{"formula": "ordered Ge0.5Si0.5S2", "sg": "#82", "xc": "HSE", "theoretical minimum vertical gap between the valence and conduction bands [eV]": 3.79, "theoretical band gap in the presence of spin-orbit coupling [eV]": 3.47}
{"formula": "SrMn2P2", "sg": "#139", "xc": "r2SCANh", "theoretical minimum vertical gap between the valence and conduction bands [eV]": 1.46, "ρ [g/cc]": 4.22, "energy above the convex hull of competing phases [meV/atom]": 23}
{"formula": "Gd3AlO6", "sg": "#2", "xc": "HSE06, on the structure from r2SCAN, of the electrons alone, at long wavelengths", "birefringence at the HSE06 level": 0.027, "refractive index n (HSE06)": 1.964}
{"formula": "CaGa10O16", "sg": "R3m", "xc": "Boltzmann equation in r2SCAN", "off-diagonal share of the lattice thermal conductivity at 300 K from r2SCAN Boltzmann transport [%]": 17.67, "lattice thermal conductivity anisotropy ratio κ_max/κ_min at 300 K (BTE, r2SCAN)": 1.40, "lattice thermal conductivity along the least conductive direction at 300 K (BTE, r2SCAN) [W m⁻¹ K⁻¹]": 3.97, "mean relative phonon linewidth at 300 K (BTE, r2SCAN) [%]": 2.72, "average κL (r2SCAN, 300 K) [W m⁻¹ K⁻¹]": 4.5}
{"formula": "pyrite-type CdS2", "sg": "#205", "xc": "r2SCAN+rVV10", "ρ [g/cc]": 4.66, "energy above the convex hull of competing phases [meV/atom]": 20, "cohesive energy Ec [eV per atom]": 3.00}
{"formula": "CoNi3Si8", "sg": "Pm-3m", "xc": "r²SCAN", "ρ [g/cc]": 4.98, "energy above the convex hull of competing phases [meV/atom]": -18, "cohesive energy Ec [eV per atom]": 5.07, "density of states at the Fermi level [per eV per atom]": 0.14}
{"formula": "CuInSiSe4", "sg": "I-4", "xc": "r2SCAN+rVV10", "lattice thermal conductivity along the a axis at 300 K from the Boltzmann transport equation with r2SCAN [W m⁻¹ K⁻¹]": 4.43, "κ_lat,b (300 K, BTE, r2SCAN) [W m⁻¹ K⁻¹]": 4.43, "κph ∥ c (300 K, BTE, r2SCAN) [W m⁻¹ K⁻¹]": 6.23, "thermal-conductivity-weighted median phonon mean free path at 300 K from r2SCAN BTE calculations [nm]": 100.8, "isotope-pure κph at T = 300 K, averaged over directions (BTE, r2SCAN) [W m⁻¹ K⁻¹]": 5.08, "four-phonon scattering fraction for heat-carrying modes at 300 K from the Boltzmann transport equation with r2SCAN [%]": 13.0}
{"formula": "SrAg2GeSe4", "sg": "#23", "xc": "r2SCAN+rVV10", "V/N [A^3/atom]": 25.1}
{"formula": "ZnMnCr4S8", "sg": "#216", "xc": "r²SCAN", "incompressibility [GPa]": 91}
{"formula": "BaSiTeO6", "sg": "#149", "xc": "HSE", "min[E_CB2(k) − E_CB1(k)] for k near the CBM (HSE06, up to 5 eV) [eV]": 2.51}
{"formula": "La2ZnNiO6", "sg": "#148", "xc": "r²SCAN", "ρ [g/cc]": 7.19, "energy above the convex hull of competing phases [meV/atom]": -34, "cohesive energy Ec [eV per atom]": 5.65}
{"formula": "Co2SbTe2", "sg": "#194", "xc": "r2SCAN+rVV10, from the Fermi surface", "⟨ħω_p⟩ [eV]": 3.95}
{"formula": "ZrWO4", "sg": "#141", "xc": "r2SCAN+U", "V/N [A^3/atom]": 10.6}
{"formula": "InAl2P3", "sg": "#9", "xc": "r²SCAN", "lattice thermal conductivity along the a axis at 300 K from the Boltzmann transport equation with r2SCAN [W m⁻¹ K⁻¹]": 25.40, "κ_lat,b (300 K, BTE, r2SCAN) [W m⁻¹ K⁻¹]": 21.69, "κph ∥ c (300 K, BTE, r2SCAN) [W m⁻¹ K⁻¹]": 26.18, "thermal-conductivity-weighted median phonon mean free path at 300 K from r2SCAN BTE calculations [nm]": 541.6, "isotope-pure κph at T = 300 K, averaged over directions (BTE, r2SCAN) [W m⁻¹ K⁻¹]": 24.44, "four-phonon scattering fraction for heat-carrying modes at 300 K from the Boltzmann transport equation with r2SCAN [%]": 6.0}
{"formula": "NaScSnO4", "sg": "#26", "xc": "HSEsol, of the electrons alone, at long wavelengths", "birefringence": 0.112, "refractive index": 1.893}
{"formula": "BaY2CoO5", "sg": "#14", "case": "temperature: 300", "xc": "Boltzmann equation in r2SCAN+U", "remark": "without scattering by spins", "mean phonon thermal conductivity κph at 300 K calculated using r2SCAN with a Hubbard U correction [W m⁻¹ K⁻¹]": 2.73, "lowest directional κL at 300 K (r2SCAN+U, phonon BTE) [W m⁻¹ K⁻¹]": 2.39, "κL,max/κL,min at 300 K from the r²SCAN+U phonon BTE": 1.35}